According to r²SCAN+U, MnTa2(P2O7)3 in P21/c has a shear modulus of 40 GPa and a modulus of elasticity of 89 GPa.
At the HSE06 level, O3 Sc1 V1 in Ibca, orthorhombic shows a calculated electronic band gap of 2.51 eV.
At the r²SCAN+rVV10 level, L21 Fe2VGa shows a highest magnetic moment on any atom of 2.14 μ_B, a spontaneous magnetization of 0.00 T and an absolute value of the spin polarization at E_F of 0.00 %.
At the r²SCAN level, B10 Ga1 Hg2 Sc2 Ta3 in P3m1, trigonal shows a crystallographic density D_x of 9.74 g/cm³, an energy above the convex hull of competing phases of 157 meV per atom, a cohesive energy per atom of 6.03 eV atom⁻¹ and a density of states at the Fermi energy of 0.29 per eV per atom.
At the r²SCAN+rVV10 level, NaMg2InTe4 in Pmn21 shows a crystallographic density D_x of 4.07 g/cm³, an energy above the convex hull of competing phases of 23 meV per atom and a cohesive energy per atom of 3.03 eV atom⁻¹.
According to r²SCAN+rVV10, ordered Li2Cd0.5Zn0.5In2Se2S3 in Pmc21, orthorhombic has a calculated electronic band gap of 1.54 eV.
According to HSE06, Al1 Cu1 Li2 S5 Si1 in P1, triclinic has a calculated electronic band gap of 2.22 eV.
At the r²SCAN+rVV10 level, ordered Li2PdSn0.5Ge0.5 in R3m, rhombohedral shows a bulk modulus K of 79 GPa.